Simulation summary

DFT (r2SCAN) run on TiF2Cl2 (Cmmm), -1% biaxial strain in the (010) plane (remark: doubtful) finished: harmonic mean of the directional hole effective masses = 1.483 m_e
DFT (r2SCAN) run on BaH2 (No. 225) finished: volumetric mass density = 3.655 g/cm³, average nearest-neighbor distance = 2.740 Å, unit cell dimension a = 6.327 Å, minimum Ba–neighbor distance d_min = 2.740 Å [measured: BaH2 (C29, Pnma): density 4.21 g/cm³]